When dried amorphous SiO₂ with strained, exposed Si sites, 1.4 free OH/nm² and adsorbed Mo(CO)₆ (not dissociated, surface concentration 0.69E14 cm-2) is calculated with r²SCAN+rVV10 (remark: this method missed its lab check; one small patch, and a learned potential made the glass; the surface is metastable, as it has a lower form), the adsorbate binding energy E_b (more negative = stronger binding) is -0.67 eV. We ran HSE06-D3//r²SCAN+rVV10 on MeOH adsorbed on Si(100)-(2×1), with one Cl on each dimer atom (not dissociated, surface concentration 0.85E14 cm-2) (remark: not checked against measurements) and found that its adsorbate binding energy E_b (more negative = stronger binding) is -0.19 eV. When ClF₃ on an amorphous Al₂O₃ film surface with [OH] = 7.2 nm⁻² (not dissociated, surface concentration 0.90E14 cm-2) is calculated with ωB97M-V//r²SCAN+rVV10 (remark: not checked against measurements; one small patch, and a learned potential made the glass; the surface is metastable, as it has a lower form; at best metastable, as a reacted form is lower in r2SCAN+rVV10), the adsorbate binding energy E_b (more negative = stronger binding) is -0.90 eV.